Calculated properties

Ag2 Ga1 La4 Ni1 [#166] by SevenNet-l3i5 (machine-learned potential) (remark: without LO-TO splitting) → highest phonon wavenumber at q = 0 (without LO–TO splitting) 106 cm^-1
H6 Ni1 Rb3 [#225] by MACE-MPA-0 (machine-learned potential) → B0 14 GPa